Simulation summary

| crystal | system | method | remark | energy of molecular adsorption, with negative values meaning bound [eV] |
|---|---|---|---|---|
| amorphous Si3N4 film surface with NH2 and NH site densities of 4.3 and 4.3 nm⁻², respectively | bis(ethylcyclopentadienyl)ruthenium adsorbed on a full inhibitor layer of trichloro(propyl)silane (bound by Si(nPr)Cl3 + H* → SiC3H7Cl2* + HCl; 2.6 per nm²), less one molecule per cell,, 1.16 nm² cell | r2SCAN+rVV10 | not checked against measurements; one patch of a glass that a learned potential made; the slab has a lower form | -0.75 |
| bare Ru(0001) surface | methoxo(methyl)bis(methylcyclopentadienyl)hafnium adsorbed on a full inhibitor layer of aniline (bound by aniline → C6H6N* + ½ H2; 1.9 per nm²), less one molecule per cell,, 1.57 nm² cell | rev-vdW-DF2//r2SCAN+rVV10 | not checked against measurements | -1.39 |
| amorphous SiO2 with 4.1 OH per nm² | RuO4 adsorbed on a full inhibitor layer of CF3COOH (bound by CF3COOH + OH* → C2O2F3* + H2O; 3.4 per nm²), 1.45 nm² cell | optB88-vdW//r2SCAN+rVV10 | not checked against measurements; one patch of a glass that a learned potential made; the slab has a lower form | -0.49 |
| clean TiN(100) surface | bis(ethylcyclopentadienyl)ruthenium adsorbed on a full inhibitor layer of trimethoxy(propyl)silane (bound by Si(nPr)(OMe)3 → SiC5H13O2* + CH3O*; 1.7 per nm²), 1.78 nm² cell | optB88-vdW//r2SCAN+rVV10 | not checked against measurements; its electronic state is in doubt | -0.85 |
| bare Mo(110) | Mo(CO)6 adsorbed on a full inhibitor layer of trimethoxy(phenyl)silane (bound by SiPh(OMe)3 → SiC9H13O3* + ½ H2; 1.3 per nm²), 1.54 nm² cell | r2SCAN+rVV10 | not checked against measurements | -0.73 |
| bare Cu(111) surface | 1,3-dimethylimidazol-2-ylidene adsorbed, 0.88 nm² cell | r2SCAN+rVV10 | - | -1.77 |
| bare W(110) surface | MoCl5 adsorbed on a full inhibitor layer of 2,2,6,6-tetramethyl-3,5-heptanedione (enol) (bound by Hthd → C11H19O2* + ½ H2; 1.3 per nm²), 1.48 nm² cell | optB88-vdW//r2SCAN+rVV10 | not checked against measurements | -2.56 |
| OH-terminated amorphous HfO2 (6.7 OH nm⁻²) | hexamethyldisilazane adsorbed, 1.19 nm² cell | HSE06-D3(BJ)//r2SCAN+rVV10 | not checked against measurements; one patch of a glass that a learned potential made | -1.33 |
| OH-terminated amorphous Al2O3 (7.2 OH nm⁻²) | MoCl5 adsorbed on a full inhibitor layer of ethanethiol (bound by EtSH + OH* → C2H5S* + H2O; 4.5 per nm²), less one molecule per cell,, 1.11 nm² cell | r2SCAN+rVV10 | not checked against measurements; one patch of a glass that a learned potential made; the slab has a lower form | -1.49 |
| OH-terminated amorphous TiO2 (4.1 OH nm⁻²) | MoCl5 adsorbed on a full inhibitor layer of bis(dimethylamino)dimethylsilane (bound by SiMe2(NMe2)2 + H* → SiC4H12N* + C2H7N; 2.0 per nm²), 1.46 nm² cell | HSE06-D3(BJ)//r2SCAN+rVV10 | not checked against measurements; its electronic state is in doubt; one patch of a glass that a learned potential made; the adsorbed precursor is ionized, so this holds only at about one per cell | -0.88 |
| Si(100)-(2×1), with one Cl on each dimer atom | SiHCl3 adsorbed, 1.18 nm² cell | HSE06-D3(BJ)//r2SCAN+rVV10 | not checked against measurements | -0.33 |